Simulation summary

Compound; Case; Theory; Remark; Interlayer separation d (lower Pd2Si/TaN) [Å]; Minimum Si-N distance at the interface between the lower Pd2Si and the TaN [Å]; Minimum Si-Ta distance at the interface between the lower Pd2Si and the TaN [Å]; Minimum Pd-N distance at the interface between the lower Pd2Si and the TaN [Å]; Minimum Pd-Ta distance at the interface between the lower Pd2Si and the TaN [Å]
Pd3Si-terminated Fe2P-type Pd2Si(0001) / 7 atomic planes of Ta-terminated rock-salt TaN(111) / Pd3Si-terminated Fe2P-type Pd2Si(0001) junction; layers given from bottom to top, coincidence supercell of 1:4:1 surface cells, strain ≤ 2.7%, close-packed directions rotated by 9° then 9° from one crystal to the next, both leads in the same orientation; r2SCAN; "an idealized interface; a layer is distorted or partly rebuilt; a lower structure may exist"; 2.14; 3.59; 2.73; 3.31; 2.65